Q: What does PBEsol on HSE06 geometries give for a vacancy–W defect pair (Va$_{O}$–W$_{Hf}$) in monoclinic HfO$_2$ (charge 0, spin 1, on the O site with 4 Hf at a mean 2.20 Å, about C1 symmetry, nucleus: Hf with 7 O at 2.04 to 2.25 Å, 3.4 Å from the atom with the most spin) (remark: hardly checked against measurements for such a metal; the isotropic part lacks core polarization)?
A: The isotropic hyperfine coupling constant of ¹⁷⁷Hf is 13.6 MHz and the ¹⁷⁷Hf anisotropic hyperfine parameter b (A∥ = a + 2b) is 0.34 MHz.

Q: What does hybrid DFT (HSE06) give for a Si–F defect pair (Si$_{Hf}$–F$_{O}$) in ordered Hf$_{0.5}$Zr$_{0.5}$O$_2$ (Pc, no. 7) (polar orthorhombic phase, Hf and Zr in alternate (001) planes, charge 0, spin 1/2, on the O site with 2 Hf and 1 Zr at a mean 2.11 Å, about C1 symmetry, nucleus: Hf with 7 O at 2.03 to 2.26 Å, 3.39 Å from the atom with the most spin) (remark: this charge is never the stable one; the isotropic part lacks core polarization)?
A: The isotropic hyperfine coupling constant of ¹⁷⁷Hf is 15.8 MHz and the ¹⁷⁷Hf anisotropic hyperfine parameter b (A∥ = a + 2b) is 1.04 MHz.